First-principles data

[GGA-PBEsol] lithium titanium lead oxide (LiTiPb2O6) in No. 146, +1.5% uniaxial strain along [1-100]: volume = 12.6 Å3/atom
[TM] ZrTa2Fe3 intermetallic in No. 123, spins alternating (100) planes: total magnetic moment per atom = 0.00 μB/atom
[PET-MAD-S 1.6 (machine-learned potential)] Ti2SiN in R-3m: lowest optical-branch frequency at the BZ center (negative for an imaginary mode) = 216.5 1/cm
[optB86b-vdW] zirconium niobium oxide (ZrNbO4) in No. 166: enthalpy of formation = -3.10 eV atom⁻¹
[SevenNet-0 (machine-learned potential)] lanthanum manganese oxide (LaMn3O4) in No. 223: lowest optical-branch frequency at the BZ center (negative for an imaginary mode) = -82.20 1/cm
[MS-B86bl] CaCuOSe in P4/nmm: electronic density of states near the Fermi level (within about 0.2 eV) = 0.886 states/eV per atom
[r²SCAN] Zr2PdNi3In2 intermetallic in No. 115: enthalpy of formation = -0.50 eV atom⁻¹
[HSE] PuRhIn intermetallic in No. 189 (remark: not the ground state): total magnetic moment per atom = 1.77 μB/atom
[HSE] vanadium iridium nitride (V3IrN) in No. 221: enthalpy of formation = -0.81 eV atom⁻¹
[r²SCAN] Au3Li7 intermetallic in No. 12: Debye temperature from elastic constants = 177.9 K
[HSE] titanium iridium germanide (TiIrGe) in No. 187: volume = 14.8 Å3/atom
[rVV10] C10H8N6 in No. 4 (remark: doubtful): electron band mass = 7.41 m₀